Computed values

formula & case & theory & remark & result \\
\hline
Si0.5Ge0.5(100)-(2×1), with one H on each dimer atom & etch step (*Ge)2(*SiH)Ge• + HF(g) → (*Ge)2(*SiH)GeF + H(g) (the dangling bond taking F from HF), 1.22 nm² cell & r2SCAN+rVV10 & one random arrangement of the alloy & r(Ge–F) (newly formed bond, product) 1.77 Å \\
Ge(110), with one H on each top Ge atom & etch step (*Ge)(*GeH)GeF2 + HF(g) + HF(g) → (*Ge)GeF3 + *GeH2 + HF(g) (HF breaking the Ge-Ge chain bond, with a second HF as the proton's relay; once the site has reacted with 1 HF), 1.36 nm² cell & r2SCAN+rVV10 & - & r(Ge–F) (newly formed bond, product) 1.76 Å; r(Ge–H) (newly formed bond, product) 1.54 Å \\